- uncovered (0001) face of cobalt, surface Co atom (bonded to 9 Co, and to F of the adsorbate; 0.1 Å above the adsorbate-free surface's top heavy atom; one of 3 alike) beside adsorbed atomic F, 1.19 nm⁻² coverage: r²SCAN ΔSCF on r²SCAN+rVV10 geometries (remark: its lab check passed, but had no case like this; its calibration, in a metal, may not carry over; about the mean of a spin-split line) Co 2p3/2 BE (vs. EF, one-point calibration to experiment) 778.31 eV